* Au1 Ni1 Pd1 Sn1 [P3m1]: LDA N(E) within ~0.2 eV of E$_{F}$ 0.477 states/eV per atom, Fermi velocity averaged over the Fermi surface 4.809 10⁵ m/s